1. freestanding 6-cation-layer (100) slab cleaved from bulk C2/m β-Ga2O3, indexed on a 12.2 × 3.0 × 5.8 Å cell, 2×1 cell, bare, doped with 1 Mg for Ga and 1 interstitial H per 35 Å² cell, dopants in the outermost cation layer: r2SCAN+rVV10 (remark: not checked against measurements) mean effective coordination number of Mg 4.9, mean bond length of Mg 2.041 Å, mean Bader charge of Mg 1.70 e, shortest distance from Mg to H 2.75 Å, mean change in the bond vectors far from the dopants 0.00 Å